Calculated properties

We ran DFT-r2SCAN on an ordered alloy formed by replacing 1 out of every 16 Si atoms with O in silicon (Fd-3m) (neutral Si15O cell of symmetry Imm2) and found that its average lattice parameter a referred to the host unit cell is 5.533 angstrom, its mean lattice constant b (of the host's cell) is 5.366 Å, its average lattice constant ⟨c⟩ in terms of the host cell is 5.366 angstrom, its mean interaxial angle α in the host-cell setting is 88.46 ° and its volume change per O atom relative to the pure host is -3.5 Å3.

We ran RPBE on an ordered alloy formed by replacing 1 out of every 6 Al atoms with Ga in aluminum nitride (P6<sub>3</sub>mc) (wurtzite-type, modeled with an uncharged Al<sub>5</sub>GaN<sub>6</sub> cell in space group P31m) and found that its average lattice parameter a referred to the host unit cell is 3.160 angstrom and its average lattice constant ⟨c⟩ in terms of the host cell is 5.091 angstrom.

When an ordered alloy formed by replacing 1 out of every 2 Ga atoms with In in gallium nitride (P6<sub>3</sub>mc) (wurtzite phase, neutral GaInN<sub>2</sub> cell with P3m1 symmetry, In ordered in complete (0001) layers) is calculated with DFT-PBEsol, the average lattice parameter a referred to the host unit cell is 3.354 angstrom and the average lattice constant ⟨c⟩ in terms of the host cell is 5.501 angstrom.

When an ordered alloy formed by replacing 1 out of every 8 As atoms with P in gallium arsenide (F-43m) (charge-neutral Ga<sub>8</sub>As<sub>7</sub>P cell with F-43m symmetry) is calculated with RPBE, the average lattice parameter a referred to the host unit cell is 5.773 angstrom.